formula	symmetry	theory	result	experimental value
VWN<sub>2</sub>	Pmm2	DFT-PBEsol	formation enthalpy -0.9 eV atom⁻¹	-
MgAg<sub>2</sub>GeSe<sub>4</sub>	I-4	B1WC	calculated band gap 1.5 eV	-
Ti<sub>2</sub>Nb<sub>3</sub>	R-3m	DFT-PBEsol	ab-plane ρ × λ 6.561 10⁻¹⁶ Ω m²; ρλ product along [001] 8.189 10⁻¹⁶ Ω m²; Poisson's ratio (Voigt–Reuss–Hill average) 0.386; longitudinal sound velocity v<sub>l</sub> (polycrystalline) 5.307 km/s; v<sub>t</sub> (polycrystal) 2.289 km/s; Debye temperature from elastic constants 299.0 K	-
CaNbP<sub>2</sub>	R-3m	hybrid DFT (HSE06)	density of states within about 0.2 eV of the Fermi energy 0.486 states/eV per atom; Fermi-surface average of v<sub>F</sub> 4.581 10⁵ m/s	-
wurtzite AlAs	P63mc	QSGW	calculated band gap 2.7 eV	AlAs (F-43m): band gap = 2.17 eV (indirect, approximate)
In<sub>3</sub>AlNAs<sub>3</sub>	Cm	PET-OMat-S (machine-learned potential)	formation enthalpy -0.2 eV atom⁻¹	-
K2RuBr6	Fm-3m	DFT-PBEsol	formation enthalpy -1.1 eV atom⁻¹	-
Sn2Sb2Se5	Cm	DFT-PBEsol	bulk modulus B<sub>0</sub> 40 GPa	-